Computed values

With RPBE on rescaled r2SCAN geometries, we obtain for C at a vacancy trap on the Au sublattice of AuAl2 intermetallic [No. 225] (C adjacent to 6 Al, counting the cost of creating the vacancy, diamond as C source, pure Au as sink for the removed atom) (remark: not checked against measurements) a solution energy without ZPE correction of 3.58 eV.
With RPBE on r2SCAN geometries, we obtain for Ru replacing Al (RuAl) in tantalum aluminum carbide (Ta2AlC) [No. 194] (remark: not checked against measurements) a solution energy of Ru relative to bulk Ru and bulk Al of 0.79 eV.
Calculations on one N2 molecule in low-density a-SiO2 (lowest-energy site in one cell, centered 3.26 Å from the nearest atom of the pristine glass, shortest contact N–O 3.26 Å) with r2SCAN on r2SCAN+rVV10 geometries (remark: not checked against measurements; the glass is a bond-switching model) yield an E_sol (vs. free gas, < 0 if bound) of -0.09 eV.
With r2SCAN+rVV10 on r2SCAN geometries, we obtain for an extra Na atom in amorphous CaMgSi2O6 (charge +1, Fermi level at mid-gap, mean over cells' lowest sites) (remark: not checked against measurements; a learned potential made the glass) a solution energy referenced to bulk Na of -2.00 eV and a solution energy relative to an isolated Na atom of -3.13 eV.
With rev-vdW-DF2 on r2SCAN+rVV10 geometries, we obtain for one Ar atom in SiOCN (amorphous, 11 at% H, model formula Si40O40N18C10H14) (lowest-energy site in one cell, centered 2.87 Å from the nearest atom of the pristine glass, shortest contact Ar–H 2.86 Å) (remark: not checked against measurements; the glass is a bond-switching model) an E_sol (vs. free gas, < 0 if bound) of -0.23 eV.
With r2SCAN+rVV10, we obtain for one Xe atom in carbon-doped oxide (SiCOH) with one CH3 per Si (amorphous Si22C22O33H66 model) (lowest-energy site in one cell, centered 1.97 Å from the nearest atom of the pristine glass, shortest contact Xe–H 3.03 Å) (remark: not checked against measurements; the glass is a bond-switching model) an E_sol (vs. free gas, < 0 if bound) of -0.21 eV and an E_sol(with ZPE) − E_sol(without ZPE) of 0.01 eV.
With PBEsol on r2SCAN geometries, we obtain for interstitial Mn in HfN [Fm-3m] (remark: not checked against measurements) a solution energy of Mn relative to bulk Mn of 7.35 eV.
Calculations on W replacing Al (WAl) in Al3Sc intermetallic [No. 221] with optB86b-vdW on r2SCAN geometries (remark: not checked against measurements) yield a solution energy of W relative to bulk W and bulk Al of 1.33 eV.
With HSE06 on r2SCAN geometries, we obtain for amorphous Al3O3N with one added Cu atom (q = -1 e, Fermi level in mid-gap, arithmetic mean over the global-minimum sites of the cells) (remark: not checked against measurements; a learned potential made the glass) a solution energy relative to an isolated Cu atom of 0.61 eV.
Calculations on one H2 molecule in a-C:H with 36 at.% H (modeled as C96H54) (energetically preferred site in one glass model, centered 2.58 Å from the nearest atom of the unperturbed network, closest approach H–H at 2.43 Å) with r2SCAN on r2SCAN+rVV10 geometries (remark: not checked against measurements; the glass is a bond-switching model) yield an E_sol (vs. free gas, < 0 if bound) of -0.05 eV.
Calculations on one H2O molecule in amorphous Si28B6P4O75 (BPSG, 3 B : 2 P : 14 Si) (lowest-energy site in one cell, centered 1.93 Å from the nearest atom of the pristine glass, shortest contact H–O 1.36 Å) with PBE0-D3(BJ) on r2SCAN+rVV10 geometries (remark: not checked against measurements; the glass is a bond-switching model) yield an E_sol (vs. free gas, < 0 if bound) of -0.62 eV.
Calculations on Mo replacing Ta (MoTa) in tantalum nitride (TaN) [No. 187] (chemical potentials bounded by the elemental phases or spontaneous vacancy formation, competing compounds not considered) with optB86b-vdW on r2SCAN geometries (remark: not checked against measurements) yield a solution energy of Mo under Ta-rich conditions, relative to bulk Mo of 1.38 eV and a solution energy of Mo under N-rich conditions, relative to bulk Mo of -1.29 eV.
With r²SCAN, we obtain for amorphous MoN with one added Rh atom (relaxed from the largest voids, site-averaged) (remark: not checked against measurements; a learned potential made the glass; the glass settled further at some sites) a solution energy referenced to bulk Rh of 0.82 eV.
Calculations on interstitial He (He_i) in Cu [No. 225] (lowest-energy site, relative to He gas) with PBEsol on rescaled r2SCAN geometries (remark: not checked against measurements) yield a solution energy without ZPE correction of 4.17 eV and an E_sol incl. r2SCAN ZPE of 4.26 eV.
With r²SCAN, we obtain for C at a vacancy trap on the Al sublattice of TiAl3 intermetallic [No. 139] (energetically preferred Al site, C adjacent to 2 Ti and 3 Al, includes forming the vacancy, carbon uptake from CH4 giving off H2, removed atom going to pure aluminum) (remark: not checked against measurements) a solution energy without ZPE correction of 3.71 eV and a heat of solution with zero-point correction of 3.15 eV.
With rev-vdW-DF2 on r2SCAN+rVV10 geometries, we obtain for one H2 molecule in hydrogenated amorphous silicon nitride (SiN:H) with 20% H (modelled as Si44N62H26) (at one cell's lowest site, centred 2.26 Å from the nearest atom of the undisturbed glass, closest contact H to H 2.25 Å) (remark: not checked against measurements; the glass is a bond-switching model) an E_sol (vs. free gas, < 0 if bound) of -0.17 eV.
With PBEsol on r2SCAN geometries, we obtain for amorphous TiN with one added Si atom (relaxed from the largest voids, site-averaged) (remark: not checked against measurements; a learned potential made the glass; the glass settled further at some sites) a solution energy referenced to bulk Si of 0.06 eV.
Calculations on one Ar atom in amorphous ZrO2 (at one cell's lowest site, centred 2.11 Å from the nearest atom of the undisturbed glass, closest contact Ar to O 2.64 Å) with rev-vdW-DF2 on r2SCAN+rVV10 geometries (remark: not checked against measurements; a learned potential made the glass; bonds of the glass change) yield an E_sol (vs. free gas, < 0 if bound) of 1.21 eV.
Calculations on Ti replacing Si (TiSi) in tantalum silicide (TaSi2) [No. 180] with r²SCAN (remark: not checked against measurements) yield a solution energy of Ti relative to bulk Ti and bulk Si of 0.86 eV.
Calculations on one Ar atom in amorphous TiO2 (at one cell's lowest site, centred 2.3 Å from the nearest atom of the undisturbed glass, closest contact Ar to O 2.58 Å) with PBE0-D3(BJ) on r2SCAN+rVV10 geometries (remark: not checked against measurements; a learned potential made the glass) yield an E_sol (vs. free gas, < 0 if bound) of 1.28 eV.
With RPBE on rescaled r2SCAN geometries, we obtain for one fluorine atom captured by a single vacancy in Ti [No. 194] (relative to the vacancy-free host, F adjacent to 5 Ti, HF as F source and H2 as by-product) (remark: not checked against measurements) a solution energy without ZPE correction of 1.02 eV and an E_sol incl. r2SCAN ZPE of 0.97 eV.
With r²SCAN, we obtain for amorphous Cu50Ta50 with one added Rh atom (relaxed from the largest voids, site-averaged) (remark: not checked against measurements; a learned potential made the glass) a solution energy referenced to bulk Rh of -0.45 eV and a solution energy at the transition state of the lowest-barrier hop (bulk Rh reference) of 0.79 eV.
Calculations on H at a vacancy trap on the Rh sublattice of RhAl intermetallic [No. 221] (H adjacent to 1 Rh and 4 Al, including the cost of creating the Rh vacancy, relative to gas-phase H2 and pure rhodium) with PBEsol on rescaled r2SCAN geometries (remark: not checked against measurements) yield a solution energy without ZPE correction of 2.25 eV and an E_sol incl. r2SCAN ZPE of 2.31 eV.
With HSE06 on r2SCAN geometries, we obtain for amorphous Ga2O3 with one added Ru atom (q = +2 e, Fermi level in mid-gap, arithmetic mean over the global-minimum sites of the cells) (remark: not checked against measurements; a learned potential made the glass; charge or spin leaves the guest in some cells; an electronic state is unsure) a solution energy relative to an isolated Ru atom of -5.29 eV.